PBE0-D3(BJ)//ωB97X-D3(BJ) run on gas-phase ion-pair formation e⁻ + Hf(NMe2)2(OH) → Hf(NMe2)2⁺ + OH⁻ + e⁻ (remark: not checked against measurements) finished: minimum energy thermochemically required for the reaction at 0 K = 9.47 eV
PBE0-D3(BJ)//ωB97X-D3(BJ) run on the gas-phase ion-pair formation e⁻ + IrCp(CO)(CNMe) → IrCp(CO)⁺ + CNMe⁻ (as loosely held pieces) + e⁻, CNMe: methyl isocyanide (remark: not checked against measurements) finished: minimum energy thermochemically required for the reaction at 0 K = 10.37 eV
B2GP-PLYP-D3(BJ)//ωB97X-D3(BJ) run on gas-phase dissociative ionization e⁻ + Mg(OH)(OMe) → Mg(OMe)⁺ + OH + 2 e⁻ (remark: not checked against measurements) finished: minimum energy thermochemically required for the reaction at 0 K = 11.99 eV
ωB97M-V//ωB97X-D3(BJ) run on the gas-phase ion-pair formation e⁻ + Mo(cod) → Mo⁻ + cod⁺ + e⁻, cod: 1,5-cyclooctadiene (remark: not checked against measurements) finished: minimum energy thermochemically required for the reaction at 0 K = 9.48 eV
CCSD(T)//ωB97X-D3(BJ) run on dissociative electron capture by gaseous ZrH2F to give ZrHF⁻ and atomic hydrogen (remark: not checked against measurements; spin-contaminated) finished: minimum energy thermochemically required for the reaction at 0 K = 2.22 eV
B2GP-PLYP-D3(BJ)//ωB97X-D3(BJ) run on the gas-phase dissociative ionization e⁻ + IrCp(OH2) → IrCp⁺ + H2O + 2 e⁻ (remark: not checked against measurements; a ground state's spin is unsure) finished: minimum energy thermochemically required for the reaction at 0 K = 7.26 eV
B2GP-PLYP-D3(BJ)//ωB97X-D3(BJ) run on the gas-phase ion-pair formation e⁻ + MoCl2Br3 → MoClBr3⁺ + Cl⁻ + e⁻ (remark: not checked against measurements) finished: minimum energy thermochemically required for the reaction at 0 K = 6.74 eV
r2SCAN-D4//ωB97X-D3(BJ) run on gas-phase dissociative electron attachment e⁻ + GaMe3(NCMe) → GaMe2(NCMe) + CH3⁻, NCMe: acetonitrile (remark: not checked against measurements) finished: minimum energy thermochemically required for the reaction at 0 K = 3.14 eV
PBE0-D3(BJ)//ωB97X-D3(BJ) run on gas-phase dissociative ionization e⁻ + ZrMeF3 → ZrF3 + CH3⁺ + 2 e⁻ (remark: not checked against measurements) finished: minimum energy thermochemically required for the reaction at 0 K = 13.08 eV
B2GP-PLYP-D3(BJ)//ωB97X-D3(BJ) run on electron-induced loss of a singly charged oxygen cation from gas-phase CoOF leaving neutral CoF and 2 free electrons (remark: not checked against measurements; a ground state's spin is unsure) finished: minimum energy thermochemically required for the reaction at 0 K = 18.43 eV
B2GP-PLYP-D3(BJ)//ωB97X-D3(BJ) run on dissociative attachment of a free electron to an isolated TaCl molecule to form Ta⁻ and Cl (remark: not checked against measurements; includes a large, rough spin-orbit shift; a ground state's spin is unsure; spin-contaminated; an atom's spin-orbit lowering may be too small) finished: minimum energy thermochemically required for the reaction at 0 K = 4.47 eV
CCSD(T)//ωB97X-D3(BJ) run on the gas-phase dissociative ionization e⁻ + CF3COOH → CF2C(O)OH + F⁺ + 2 e⁻, parent molecule: trifluoroacetic acid finished: minimum energy thermochemically required for the reaction at 0 K = 22.43 eV
PBE0-D3(BJ)//ωB97X-D3(BJ) run on gas-phase dissociative ionization e⁻ + BMeF → BMe⁺ + F + 2 e⁻ (remark: not checked against measurements) finished: minimum energy thermochemically required for the reaction at 0 K = 14.68 eV
r2SCAN-D4//ωB97X-D3(BJ) run on gas-phase ion-pair formation e⁻ + Co(acac) → Co⁺ + acac⁻ + e⁻, acac: acetylacetonato (remark: not checked against measurements) finished: minimum energy thermochemically required for the reaction at 0 K = 9.13 eV
PBE0-D3(BJ)//ωB97X-D3(BJ) run on the gas-phase dissociative electron attachment e⁻ + TaOBr2 → TaOBr + Br⁻ (remark: not checked against measurements; a ground state's spin is unsure) finished: minimum energy thermochemically required for the reaction at 0 K = 1.28 eV
PBE0-D3(BJ)//ωB97X-D3(BJ) run on gas-phase dissociative attachment (e + C3F3 → C2F⁻ + CF2), parent molecule: trifluoropropargyl radical (remark: not checked against measurements) finished: minimum energy thermochemically required for the reaction at 0 K = 1.40 eV